DFT results

[transition-state theory on r²SCAN+rVV10] single Mo adatom on Ir-substituted Cu(100) (Ir in 1/4 of the top layer) (remark: not checked against measurements; a lower route may have been missed; the adatom is metastable, as it's lower once it enters or rearranges the surface; functionals disagree on its spin; the added element's arrangement is assumed; the prefactor is assumed, and may be tenfold off): rate per path of exchange with a surface atom (25 °C) = 390000 s⁻¹, rate per path of exchange with a surface atom (100 °C) = 1.3e+07 s⁻¹, rate per path of exchange with a surface atom (250 °C) = 6.5e+08 s⁻¹, rate per path of exchange with a surface atom (400 °C) = 5.7e+09 s⁻¹